formula  space group  case  method  surface energy σ [J/m2]
TmMg₃Au₂(0001) slab  P6̄2m  -  r2SCAN  0.93
ordered Ga₀.₅Al₀.₅N(210) slab  Pna2₁  -  r2SCAN+rVV10  2.42
TcFe₆Ge(110) slab  Cmmm  -  r2SCAN  2.07
mariinskite (BeCr₂O₄)  -  (101) surface  r2SCAN+U  2.13